Computed values

r²SCAN+rVV10 gives the band of the Si-O stretch of OH bonded to Si (mixed with the bend of OH bonded to Si; motion of the slab's own bonds; 5 modes per cell) at the reacting site before the step O-H* + Hf(MeCp)2Me(OMe) → O-Hf(MeCp)2(OMe)* + CH4 on OH-terminated α-cristobalite SiO$_2$(101) with 4.9 single Si-OH groups per nm² (in-plane cell area of 1.6 nm²) (remark: such values missed their lab check in r2SCAN+rVV10) an intensity-weighted ⟨ν̃_harm⟩ of 915 cm^-1 and a harmonic frequency of the deuterated isotopologue (D replacing H) of 873 cm^-1.

r²SCAN+rVV10 predicts that a gain peak (mostly the antisymmetric deformation of CH3 bonded to C) in the infrared difference spectrum (after less before, reacting groups only, field normal to the surface, 20 cm-1 line width) of the step Si-H* + Ru(EtCp)(dmpd) → Si-Ru(EtCp)* + Hdmpd (dmpd = 2,4-dimethylpentadienyl) on Si(100)-(2×1), with one H on each dimer atom (1.2 nm² cell) (remark: the product may have lower forms) has a harmonic frequency of 1483 cm^-1.

PBEsol predicts that the band of the Ru-N stretch of NH bonded to Ru and Si (mixed with the skeletal bend at Si bonded to four N; one mode per cell) at the reacting site after the step N-H* + Ru(EtCp)(dmpd) → N-Ru(EtCp)* + Hdmpd (dmpd = 2,4-dimethylpentadienyl) on β-Si3N4(0001) with 6.0 NH2 and 6.0 NH per nm² (1.5 nm² cell) (remark: such values missed their lab check in r2SCAN+rVV10; the product may have lower forms; less sure, as it couples to atoms that were held) has a harmonic frequency of 652 cm^-1.

rev-vdW-DF2 predicts that the band of the skeletal bend at C bonded to Ni, O and Ru (mixed with the skeletal bend at Ni bonded to three C and three Ru; skeletal bend at Ru bonded to C, Ni and 9 Ru; the higher in wavenumber of 2 such; 2 modes per cell) at the reacting site after the step Ni(CO)4 → Ni(CO)3* + CO* on adsorbate-free Ru(0001) (in-plane cell area of 1.0 nm²) (remark: such values missed their lab check in r2SCAN+rVV10; the product may have lower forms) has an intensity-weighted ⟨ν̃_harm⟩ of 403 cm^-1.